DFT results

ZrSi3C4 (Amm2) | GFN1-xTB (tight binding) | theoretical minimum direct energy gap 1.310 eV
ordered Sn0.75Ge0.25O2 (Pmmm, No. 47), +1% biaxial strain in the (010) plane | r²SCAN (remark: doubtful) | theoretical minimum direct energy gap 1.347 eV
CuAu-I ordered InGaAs2 (P-4m2) | LAK | theoretical minimum direct energy gap 0.423 eV; vs experiment: Ga0.5In0.5As (alloy, F-43m): band gap 0.72 eV (polycrystal, 300 K, direct, n = 5e16 to 2.5e18 cm-3, photoconductivity)
ordered Hf0.5Zr0.5SiO4 (Cm, No. 8) | r²SCAN | theoretical minimum direct energy gap 4.987 eV
AuCd2GaS4 (I-42m, No. 121), on the lattice of AgCd2GaS4 | SCAN0 | theoretical minimum direct energy gap 2.192 eV
AgBCdHgSe4 (I-4, No. 82), +1% uniaxial strain along [100] | TASK | theoretical minimum direct energy gap 0.806 eV
CdHg2SSe2 (Imm2, No. 44) | r²SCAN (remark: doubtful: the gap is so narrow that the bands may be crossed or inverted) | theoretical minimum direct energy gap 0.050 eV
CdMoF6 (P63/mmc), on the lattice of HgMoF6 | GGA-PBEsol | theoretical minimum direct energy gap 0.225 eV
TiRuO3 (R3c) | GW (G0W0@r²SCAN) | theoretical minimum direct energy gap 0.987 eV
S2Sn (Fd-3m, No. 227) | rSCAN | theoretical minimum direct energy gap 1.605 eV; vs experiment: S2Sn (CdI2 type (C6), P-3m1): smallest direct gap 2.88 eV (direct transition, optical absorption)
ordered Ba0.5Sr0.5Zr0.5Ti0.5O3 (F-43m, No. 216), +1.5% uniaxial strain along [001] | r²SCAN | theoretical minimum direct energy gap 2.795 eV
AlBiHK (P3m1, No. 156) | HSE | theoretical minimum direct energy gap 1.318 eV | direction-averaged hole mass mh (harmonic mean) 0.146 m0